* a Si dangling bond (backed by two Ge and one O) near the interface of HfO2/SiO2 on Si0.75Ge0.25(001) strained to Si, 0.4 Å into the Si0.75Ge0.25 from interface 4, the lower (001) face of Si0.75Ge0.25 against SiO2, total charge 0, reaction: Si-H + H2O → Si-OH + H2: DFT-HSE06 (remark: one path at one site in one model; more than one step, with one saddle converged; not checked against measurements) energy of the transition state relative to the neutral passivated site alone and H2O in the gas 1.27 eV
* near-interface dangling-bond defect on a Si atom bonded to three other Si atoms, in HfO2/SiO2 on (001) silicon, 0.6 Å into the Si from interface 4, the lower (001) face of Si against SiO2, total charge 0, reaction: Si-H + H2O → Si-OH + H2: HISS (remark: one path at one site in one model; an end point may not be fully relaxed; more than one step, with one saddle converged; not checked against measurements) energy of the transition state relative to the neutral passivated site alone and H2O in the gas 2.20 eV